CaF2 (Fm-3m), vacancy of Ca next to interstitial F, in its lowest form at each charge by r2SCAN meta-GGA (remark: the supercell may bias an open shell's anisotropy; not checked against measurements) => P_min (q = -2, EF at VBM), lowest principal value of the elastic dipole tensor Pij (P > 0 for expansion) 8.7 eV, second-largest principal value of the elastic dipole tensor Pij at q = -2 with the Fermi level at the valence band edge (positive sign for expansion) 12.9 eV, highest elastic dipole principal value for the defect with charge -2, Fermi level at the top of the valence band (expansion positive) 12.9 eV
quartz (silica) (P3_221), tin replacing silicon adjacent to the lithium interstitial (Sn_Si–Li_i), in its lowest form at each charge by HSE06 hybrid DFT (remark: the supercell may bias an open shell's anisotropy; not checked against measurements) => defect level E(+1/0) − Ev, hydrostatic strain with ΔV/V₀ = -1.5% 4.749 eV, defect level E(+1/0) − Ev, hydrostatic strain with ΔV/V₀ = +1.5% 4.627 eV, ε(+1/0) − E_VBM at -2% biaxial (001) strain 4.805 eV, defect level E(+1/0) − Ev in the most stable orientation, uniaxially stressed along [100] to -1% strain 4.732 eV, defect level E(+1/0) − Ev in the most stable orientation, uniaxially stressed along [100] to +1% strain 4.611 eV
purple plague (Fm-3m), zinc replacing aluminum (Zn_Al), rich limits set by the pure elements or spontaneous vacancies, ignoring other compounds by RPBE on r2SCAN geometries (remark: not checked against measurements) => Zn impurity formation energy in the Au-rich limit, referenced to bulk Zn -0.28 eV, Zn impurity formation energy in the Al-rich limit, referenced to bulk Zn 0.35 eV
the reactant complex of the gas-phase protolysis Ru(NH2)2Cl2 + NH3 → Ru(NH2)3Cl + HCl, singlet by ωB97X-D3(BJ) => interatomic distance R(Ru-Cl) for the bond cleaved during the reaction 2.35 angstrom, MBO(Ru–Cl) for the bond broken during the reaction 0.81, interatomic distance R(H-N) for the bond cleaved during the reaction 1.02 angstrom, MBO(H–N) for the bond broken during the reaction 0.95, r(Ru–N) for the bond made in the reaction 2.08 angstrom, Mayer bond order (MBO) of the Ru–N bond created during the reaction 0.55
amorphous In-Ga-O with In:Ga = 3:1, O atom (bonded to 1 In and 2 Ga at 1.84 to 2.12 Å), defect-free, quenched sample 5 by r2SCAN meta-GGA (remark: such values missed their lab check; a learned potential made the glass) => ¹⁷O NMR quadrupolar coupling parameter C_Q 5.39 MHz, EFG asymmetry parameter η 0.52
amorphous oxide with a metal composition of In:Ga:Zn = 1:4:1, O atom (neighbours Ga at 1.83 Å (which has 5 O), Ga at 1.93 Å (6 O), Zn at 2.10 Å (4 O), Ga at 2.12 Å (5 O); 3.88 Å from the defect) at an O vacancy (charge +2; the missing O was bonded to 1 In, 1 Ga and 1 Zn; nearest metals Zn at 2.2 Å, In at 2.4 Å, Ga at 2.7 Å, Ga at 3.2 Å and Ga at 3.8 Å) by HSE06 on r2SCAN geometries (remark: such values missed their lab check; a learned potential made the glass; the sign means little, as η is near 1) => ¹⁷O NMR quadrupolar coupling parameter C_Q -3.52 MHz, EFG asymmetry parameter η 0.88
hydroxylated m-ZrO2(001) (7.5 bridging OH nm⁻²), reaction O-H* + O-Ta(NMe2)4* → (O)2Ta(NMe2)3* + HNMe2 (later ligand exchange; following O-H* + Ta(NMe2)5 → O-Ta(NMe2)4* + HNMe2; the grafted Ta is bonded to two O of the surface), 1.07 nm² cell by RPBE//r2SCAN+rVV10 (remark: not checked against measurements) => reaction energy, separated-product limit, at the best site found -0.93 eV, surface reaction energy before desorption of the gaseous product -1.19 eV
theta-aluminum oxide (C2/m), hafnium replacing aluminum adjacent to silicon replacing aluminum (Hf_Al–Si_Al), charge +1, spin 1/2, on the Al site with 4 O at a mean 1.77 Å and the Al site with 6 O at a mean 1.93 Å, about Cs symmetry, nucleus: Si with 4 O at 1.63 to 1.66 Å, part of the defect, 3.23 Å from the atom with the most spin by HSE06 hybrid DFT (remark: this charge is never the stable one; the isotropic part lacks core polarization) => isotropic ²⁹Si hyperfine parameter A_iso -5.91 MHz, anisotropic HF interaction constant b for ²⁹Si (defined by A∥ = a + 2b) -0.31 MHz
gas-phase abstraction Ru(cod)(CO)3 + OH → Ru(cyclo[CH2CH2CHCHCH2CHCHCH])(CO)3 + H2O, cod: 1,5-cyclooctadiene by ωB97X-D3(BJ) => S(TS) − S(separated reactants) at 298 K and 1 bar on the doublet spin surface -141.2 J/(mol K), ZPVE term in the enthalpy barrier for the doublet channel with respect to infinitely separated reactants -7.3 kJ/mol
aqueous-phase deprotonation step [Hf(C2H3O2)2(OH)2(H2O)2] → [Hf(C2H3O2)2(OH)3(H2O)]⁻ + H⁺, ligand, in any protonation state: acetate by DLPNO-CCSD(T)/CBS//B3LYP-D4 plus ωB97M-V/SMD solvation with no outer waters and a literature proton hydration energy (remark: the same calculation in ωB97M-V/SMD missed its lab check; the method's mean absolute error on like measurements is 4.4 log units) => acid dissociation constant (pKa) at 25 °C 7.0
(111) surface of iridium with 25% of its fcc hollows occupied by oxygen in a 2×2 superstructure, I atom (in I3Ti; bonded to Ti) of reacted TiI4 (split into I3Ti (on Ir and O) and I (on Ir)), coverage 0.98 per nm² by r2SCAN on r2SCAN+rVV10 geometries (remark: other products may be lower) => Bader charge on I in the ground state -0.49 e, final-state partial charge on I from Bader analysis, including the charge of the core hole 0.04 e, ΔN_Bader of the adsorbate (core-hole state minus ground state, overestimates charge transfer) 0.82
SiI3N(C(CH3)(NCH3))(CH3) at the Co/Si-terminated CoSi2(110) surface by rev-vdW-DF2 (remark: this method missed its lab check; a lower, chelated state may have been missed; some starts fell apart, so it may be short-lived) => adsorption energy ΔE_ads (exothermic negative) -0.98 eV, ΔEf (references: CH4(g), NH3(g), SiH4(g), HI(g), H2(g)) 0.84 eV